ScTi3Ir4 in P4/mmm; r²SCAN; volume: 15.3 Å³ per atom
Au$_{9}$Sn in C2/m; r²SCAN; interband contribution to ε$_{2}$ at 0.5 eV: 125; interband contribution to ε$_{2}$ at 0.75 eV: 48; interband contribution to ε$_{2}$ at 1 eV: 31; interband contribution to ε$_{2}$ at 1.25 eV: 23; interband contribution to ε$_{2}$ at 1.5 eV: 15; interband contribution to ε$_{2}$ at 2 eV: 7.2
Zr$_{2}$MnAl in P4/mmm; r²SCAN; bare intraband plasma frequency ħω_p: 2.98 eV; minimum Drude plasma frequency over polarization directions: 1.93 eV; lowest plasmon energy: 15.75 eV; localized surface plasmon resonance quality factor −ε$_{1}$/ε$_{2}$ at 633 nm: 0.45; total solar absorptance of an opaque surface: 39 %; daylight transmittance of a 10 nm film: 27 %
La$_{4}$CoMn$_{3}$O$_{12}$ in P$\bar{1}$; r²SCAN+U; average Bader volume of La: 17.4 Å3; average Bader volume of Co: 8.4 Å3; average Bader volume of Mn: 7.2 Å3; average Bader volume of O: 11.8 Å3
cubic Laves phase GdRu$_{2}$; r²SCAN; occupation n_5d per Gd atom: 2.1; occupied Gd 5d band centre relative to E$_{F}$: -2.31 eV; occupation n_4f per Gd atom: 7.0; occupied Gd 4f band centre relative to E$_{F}$: -4.74 eV; occupation n_4d per Ru atom: 7.2; occupied Ru 4d band centre relative to E$_{F}$: -2.43 eV
CoIr2 in P-3m1; r²SCAN; G-modulus: 178 GPa; E: 449 GPa; Poisson ratio: 0.26; density: 18.5 g cm⁻³; B: 312 GPa; universal anisotropy index A^U: 0.58
CaY$_{2}$F$_{8}$ in C2/m; r²SCAN; avg. Bader charge (Ca): 1.75 e; avg. Bader charge (Y): 2.40 e; avg. Bader charge (F): -0.82 e
Cu$_{5}$AuZn$_{2}$ in Pbam; r²SCAN; ρλ along the worst axis: 10.4 ×10⁻¹⁶ Ω m²